[RPBE//rev-vdW-DF2] adsorbed SiBr2 on Si-terminated tetragonal MoSi2(112) (remark: the same calculation in rev-vdW-DF2 missed its lab check on binding energies): harmonic free energy of adsorption at 10 Pa and 200 °C = -0.06 eV, harmonic free energy of adsorption at 10 Pa and 300 °C = 0.21 eV, harmonic free energy of adsorption at 10 Pa and 400 °C = 0.47 eV
[r²SCAN+rVV10] polar o-phase (Pca21) ZrO2 (101) film with 8 layers of metal ions and vacuum on both sides, polarization along c, 2 OH⁻ adsorbed on the positive surface and 2 H⁺ on the negative surface per 37 Å² cell (remark: not checked against measurements; it may have no barrier to the lower form; only metastable): ECN of cation layer 7 from the P+ surface = 6.2, ECN of cation layer 8 from the P+ surface = 5.2
[r²SCAN-D4//ωB97X-D3(BJ)] gaseous Fe(NO)2, name: dinitrosyliron (remark: not checked against measurements; a species has a lower electronic state than the one used; the ion may have a lower form): adiabatic electron affinity (AEA) = 1.22 eV, vertical detachment energy of the anion = 1.95 eV
[ωB97X-D3(BJ)] gaseous In(dmae), name: (2-dimethylaminoethoxo)indium: Hirshfeld charge of the indium atom = 0.21 e, Hirshfeld charge on the 2-dimethylaminoethoxo ligand = -0.22 e
[r²SCAN ΔSCF on r²SCAN+rVV10 geometries] bare amorphous InGaZnO4, surface Zn atom (bonded to 3 O, and to Xe of the adsorbate; 1.9 Å below the adsorbate-free surface's top heavy atom) beside reacted XeF2 (split into Xe (on Zn) and 2 × F (on Ga)), coverage 0.86 per nm² (remark: its lab check passed, but had no case like this; one small patch, and a learned potential made the glass; other products may be lower): Zn 2p3/2 CLS relative to the substrate component = 0.58 eV, ΔBE_initial(Zn 2p3/2) vs. substrate peak = 0.48 eV, final-state relaxation term in BE(Zn 2p3/2) − BE(substrate Zn 2p3/2) = 0.10 eV
[HSE06 hybrid DFT] an O vacancy with 2 La in place of 2 Hf beside it near the interface of amorphous HfO2 on amorphous In2O3, 5.4 Å into the amorphous HfO2 from interface 1 (remark: one site in one model; this method missed its lab check): Et − Ev (+2/0), a-In2O3 = 1.18 eV
[r²SCAN+rVV10] H-covered InP(001)-2×2, neutral Sb atom on P's site, every dimer bearing a single H, lateral cell area of 1.39 nm² (remark: this method missed its lab check): segregation energy from the ninth atomic layer to the top atomic layer (a covered site) (negative if favourable) = -0.03 eV, segregation energy from the ninth atomic layer to the top atomic layer (a threefold site next to one anion) (negative if favourable) = -0.73 eV, segregation energy from the ninth atomic layer to the third atomic layer (negative if favourable) = -0.51 eV, segregation energy from the ninth atomic layer to the fifth atomic layer (negative if favourable) = -0.04 eV, segregation energy from the ninth atomic layer to the seventh atomic layer (negative if favourable) = -0.10 eV
[ωB97M(2)//PBE0-D3(BJ)] gas-phase reaction ScI → Sc + I (remark: not checked against measurements; a ground state's spin is unsure): bond strength as the dissociation enthalpy at T = 298 K = 277.6 kJ/mol
[r²SCAN + harmonic transition-state theory] NiAl (space group Pm-3m), S migration by the interstitial mechanism, under 1 bar of S2, as if the solution stayed dilute and no compound formed (remark: not checked against measurements; the small cell strains the saddle, raising its energy): log₁₀ of the permeability Φ (atoms m⁻¹ s⁻¹) at 100 °C = -37.6, log₁₀ of the permeability Φ (atoms m⁻¹ s⁻¹) at 400 °C = -13.0, log₁₀ of the permeability Φ (atoms m⁻¹ s⁻¹) at 800 °C = -1.6
[r2SCAN meta-GGA] TiRh3 (space group Pm-3m), r2SCAN structure: ρ₀λ product (constant mean free path approximation) = 7.11 ×10⁻¹⁶ Ω m²
[HSE06 hybrid DFT] alpha-Al2O3 (space group R-3c, #167), O_i, charge +2, spin 1, about C1 symmetry, nucleus: O with 4 Al at 1.83 to 2.04 Å, 4.7 Å from the atom with the most spin (remark: a lower, rearranged state exists; the ground state is unsure): p-projected spin magnetization within the atom's PAW sphere = 0.038 electrons
[RPBE//r²SCAN+rVV10] Si0.5Ge0.5(100)(2×1) with one Cl per dimer atom, etch step (*Ge)(*GeCl)(*Si)SiCl + HCl(g) → (*GeCl)(*Si)SiCl2 + *GeH (HCl breaking the Si-Ge back bond), A = 1.22 nm² per surface cell (remark: r2SCAN+rVV10 missed its lab check on barriers; one random arrangement of the alloy): activation energy from the adsorbed state = 2.17 eV, TS energy relative to separated reactants = 2.22 eV, energy barrier for the back reaction = 1.20 eV, highest overall barrier between any state and a later state on the energy profile = 2.22 eV